Computed values

RbGeTe2 (I4/mcm) by PET-OMat-S (machine-learned potential) → minimum optical phonon frequency ω_min at the Γ point (imaginary modes negative) -62.80 1/cm
Fe4Ni2GaPb (P-4m2) by SevenNet-l3i5 (machine-learned potential) → minimum optical phonon frequency ω_min at the Γ point (imaginary modes negative) 66.53 1/cm
TiWAl6 (C2/m) by EAM (force field) (remark: doubtful: it relaxed to a cell whose proportions differ from the given one's by over 8%) → minimum optical phonon frequency ω_min at the Γ point (imaginary modes negative) 76.14 1/cm
Ag1 Ba1 P1 S4 (#82) by SevenNet-0 (machine-learned potential) → minimum optical phonon frequency ω_min at the Γ point (imaginary modes negative) -46.69 1/cm
C18H10Cl2N2O4 (#14), at 4 GPa by PET-MAD-S 1.6+D3(BJ) (machine-learned potential) → minimum optical phonon frequency ω_min at the Γ point (imaginary modes negative) 55.22 1/cm
C14H12N2O4 (#2), at 6 GPa by PET-OMAD-S+D3(BJ) (machine-learned potential) → minimum optical phonon frequency ω_min at the Γ point (imaginary modes negative) 116.4 1/cm
WMn2Ni (P4/mmm) by MACE-MPA-0 (machine-learned potential) → minimum optical phonon frequency ω_min at the Γ point (imaginary modes negative) 124.1 1/cm
Hg6 Te7 Zn1 (#160) by PET-OMAD-S (machine-learned potential) → minimum optical phonon frequency ω_min at the Γ point (imaginary modes negative) 10.57 1/cm
ZrTaCoSi2 (I-4m2) by SevenNet-l3i5 (machine-learned potential) → minimum optical phonon frequency ω_min at the Γ point (imaginary modes negative) 94.32 1/cm
Mn3 Ni1 Si4 (#146) by SevenNet-0 (machine-learned potential) → minimum optical phonon frequency ω_min at the Γ point (imaginary modes negative) 142.1 1/cm
Al1 Fe2 Ga2 Ir2 Zr1 (#115) by MACE-MPA-0 (machine-learned potential) → minimum optical phonon frequency ω_min at the Γ point (imaginary modes negative) 77.60 1/cm
Al6 As1 N1 P4 (#156) by DFT (PBEsol) → minimum optical phonon frequency ω_min at the Γ point (imaginary modes negative) 54.24 1/cm